Computed values

Calculations on the gas-phase dissociation MgCp2(NH3) → MgCp2 + NH3 with PBE0-D3(BJ)//ωB97X-D3(BJ) (remark: not checked against measurements) yield a D_0 of 0.36 eV. With CCSD(T)//ωB97X-D3(BJ), we obtain for the gas-phase dissociation GaPhCl2 → GaCl2 + Ph (remark: not checked against measurements) a D_0 of 3.79 eV. With r²SCAN-D4//ωB97X-D3(BJ), we obtain for the gas-phase dissociation Y(vinyl)3 → Y(vinyl)2 + C2H3 (remark: not checked against measurements) a D_0 of 3.29 eV. Calculations on the gas-phase dissociation LaH(iPr)2 → LaH(iPr) + iPr with B2GP-PLYP-D3(BJ)//ωB97X-D3(BJ) (remark: not checked against measurements) yield a D_0 of 2.52 eV. With B2GP-PLYP-D3(BJ)//ωB97X-D3(BJ), we obtain for the gas-phase dissociation ScEt3 → ScEt2 + C2H5 (remark: not checked against measurements) a D_0 of 2.90 eV. With r²SCAN-D4//ωB97X-D3(BJ), we obtain for the gas-phase dissociation BMe2(NiPr2) → BMe(NiPr2) + CH3 (remark: not checked against measurements) a D_0 of 3.84 eV. Calculations on the gas-phase dissociation Co(CO)2(NO)(py) → Co(CO)2(py) + NO (py: pyridine) with r²SCAN-D4//ωB97X-D3(BJ) (remark: not checked against measurements) yield a D_0 of 2.51 eV. Calculations on the gas-phase dissociation GaCl2(iPr-amd) → GaCl(iPr-amd) + Cl (iPr-amd: N,N'-diisopropylacetamidinato) with PBE0-D3(BJ)//ωB97X-D3(BJ) (remark: not checked against measurements) yield a D_0 of 4.51 eV.